Computed values

At the HLE17 level, MgGa2SnO6 in R3 shows an average electron effective mass of 0.29 m_0.
According to r2SCAN+D3(BJ), CH3F in P21/c, No. 14 has an average electron effective mass of 1.02 m_0.
At the r2SCAN+rVV10 level, YbCl2 in P-3m1, No. 164 shows an average electron effective mass of 0.73 m_0.
At the DFT (PBEsol) level, Cs3AsO2S2 in Imm2, No. 44 shows an average electron effective mass of 0.42 m_0.
At the PBEsol+D3 level, C10H8ClP3 in P-1, No. 2 shows an average electron effective mass of 2.63 m_0.
According to DFT (PBEsol), cristobalite-type GeO2 in P41212, No. 92 (+1.2% shear, axes [100] and [001]) has an average electron effective mass of 0.45 m_0.
According to DFT (PBEsol), BiBaSbO6 in P312, No. 149 has an average electron effective mass of 0.48 m_0.
According to r2SCAN+D3(BJ), C8H6O4S2W in P-1 (at 2 GPa) (remark: doubtful: the cell isn't fully relaxed) has an average electron effective mass of 3.16 m_0.
At the r2SCAN+D3(BJ) level, C3Br5AuClN in P21/m, No. 11 (remark: doubtful: the cell's symmetry or starting geometry may have kept it from a lower structure) shows an average electron effective mass of 1.23 m_0.
According to hybrid DFT (HSE06), wurtzite BeSe has an average electron effective mass of 0.38 m_0.
At the rSCAN level, SrB2S4 in Cccm, No. 66 shows an average electron effective mass of 0.60 m_0.
At the DFT (PBEsol) level, SnTl2Cl6 in Fm-3m, No. 225 (ε_biax = +1.5% in the (001) plane, all other strains zero) shows an average electron effective mass of 0.44 m_0.